Simulation summary

At the r2SCAN level, L12 AuNi3 (remark: doubtful) shows a ⟨vF⟩ of 2.216 10⁵ m/s. According to rev-vdW-DF2, yttrium trialuminide (YAl3) (Fm-3m, No. 225) (remark: doubtful) has a ⟨vF⟩ of 7.515 10⁵ m/s. According to AM05, SnInLi2 (Fm-3m, No. 225) (remark: doubtful) has a ⟨vF⟩ of 11.17 10⁵ m/s. According to PBEsol, ScBN2 (P4/mmm, No. 123) has a ⟨vF⟩ of 4.803 10⁵ m/s, a shear modulus (VRH average) of 133.0 GPa, a VRH Young's modulus of 331.8 GPa, an elastic tensor component C11 of 467.4 GPa, an elastic tensor component C12 of 56.38 GPa and an elastic tensor component C13 of 139.8 GPa. According to RPBE, TaPbGe2 (Pmm2, No. 25) has a ⟨vF⟩ of 3.395 10⁵ m/s. At the r2SCAN level, SrPb3 (Pm-3m) (+2% biaxial strain in the (111) plane) (remark: doubtful) shows a ⟨vF⟩ of 5.318 10⁵ m/s. At the PBEsol level, AlIn2 (I4/mmm, No. 139) (remark: doubtful) shows a ⟨vF⟩ of 10.15 10⁵ m/s. According to PBEsol, BiSn (Fm-3m, No. 225) (remark: doubtful) has a ⟨vF⟩ of 13.17 10⁵ m/s. According to r2SCAN, Al2AsSb (P4/mmm, No. 123) (at 2 GPa) (remark: doubtful) has a ⟨vF⟩ of 6.141 10⁵ m/s. At the r2SCAN level, hcp Ni (P63/mmc) (remark: doubtful) shows a ⟨vF⟩ of 2.535 10⁵ m/s. According to PBE, GaPb (I-4m2, No. 119) has a ⟨vF⟩ of 10.14 10⁵ m/s. At the PBEsol level, SnPd3 (P-6m2, No. 187) shows a ⟨vF⟩ of 3.936 10⁵ m/s.